First-principles data

ωB97M(2) with measured sublimation enthalpies and rev-vdW-DF2's formation energy of the solid gives the net deposition reaction TiF4 (g) + 4 SiH2Cl2 (g) -> TiSi2 (s) + 2 SiF2 (g) + 8 HCl (g) (remark: the same calculation in ωB97M-V missed its lab check) a reaction enthalpy at 298 K of 7.10 eV.
ωB97M(2) with measured sublimation enthalpies gives the reaction Rh(CH2CHCH2)(CO)2(g) + 3 HCOOH(g) → Rh(s) + 8 CO(g) + 11/2 H2(g) (remark: the same calculation in ωB97M-V missed its lab check) a reaction enthalpy at 298 K of 4.97 eV.
ωB97M(2) with measured sublimation enthalpies and rev-vdW-DF2's formation energy of the solid predicts that the reaction Co(iPr-amd)2(g) + 2 SiH3CH3(g) → CoSi2(s) + 2 HiPr-amd(g) + C2H4(g) + 3 H2(g) (HiPr-amd: N,N'-diisopropylacetamidine, iPr-amd: N,N'-diisopropylacetamidinate) (remark: the same calculation in ωB97M-V missed its lab check) has a reaction enthalpy at 298 K of -0.92 eV.
ωB97M(2) with measured sublimation enthalpies gives the reaction Ni(CH2CHCH2)Cp(g) + 16 H2O(g) → Ni(s) + 8 CO2(g) + 21 H2(g) (remark: the same calculation in ωB97M-V missed its lab check) a reaction enthalpy at 298 K of 6.18 eV.
CCSD(T) with measured sublimation enthalpies gives the reaction Cu(P(CH3)3)(acac)(g) + 7/4 O2(g) → Cu(s) + CH3C(O)CHCO(g) + P(CH3)3(g) + CO2(g) + 3/2 H2O(g) (acac: acetylacetonate) a reaction enthalpy at 298 K of -6.04 eV.
ωB97M(2) with measured sublimation enthalpies predicts that the reaction 2 AlH3(N(CH3)3)(g) + 2 WOCl4(g) → W(s) + WO2Cl2(g) + 2 AlCl3(g) + 2 N(CH3)3(g) + 3 H2(g) (remark: the same calculation in ωB97M-V missed its lab check) has a reaction enthalpy at 298 K of -4.70 eV.
ωB97M(2) with measured sublimation enthalpies and rev-vdW-DF2's formation energy of the solid gives the reaction Cu(P(CH3)3)(acac)(g) + 2 Al(CH3)3(g) → CuAl(s) + Al(acac)(CH3)2(g) + P(CH3)3(g) + 4 CH3(g) (acac: acetylacetonate) (remark: the same calculation in ωB97M-V missed its lab check) a reaction enthalpy at 298 K of 4.59 eV.